When SO2 (Aea2) is calculated with DFT-HSE06, the calculated energy band gap is 4.17 eV.
We ran DFT-HSE06 on LuBiB2O6 (R-3) and found that its calculated energy band gap is 5.25 eV.
When InTlO2 (R-3m) is calculated with r²SCANh, the calculated energy band gap is 1.47 eV.
We ran r²SCAN+rVV10 on PtS2 (Fd-3m) and found that its calculated energy band gap is 1.50 eV. Experiment gives PtS2 (P-3m1) a band gap of 0.95 eV.
We ran HSEsol on Na2RbAs (Pmmn) and found that its calculated energy band gap is 0.57 eV.
We ran DFT-HSE06 on Na2C2O4 (P-1) and found that its calculated energy band gap is 5.25 eV.
When AgKCs2F6 (Fm-3m) is calculated with DFT-HSE06, the calculated energy band gap is 3.09 eV.
We ran DFT-HSE06 on PdBaF4 (I4/mcm) and found that its calculated energy band gap is 3.78 eV.